* rhombohedral hexalithium uranate [R-3m, #166]: GGA-PBEsol total (electronic + ionic) dielectric constant 7